Cl6CsPtRb [F-43m] by DFT-PBEsol (remark: doubtful: it includes the strain energy of another functional's geometry) → excess enthalpy over a mechanical mixture of Fm-3m Rb2PtCl6 and Fm-3m Cs2PtCl6 2.161 meV/atom